Calculations on the H(i)–Mg(In) center in indium phosphide (charge 0, C3v symmetry, atom: the defect's H, with 1 P and 1 Mg as neighbours) with DFT-r2SCAN (remark: the cell may be too small) yield a P-H-Mg angle of 178 degrees.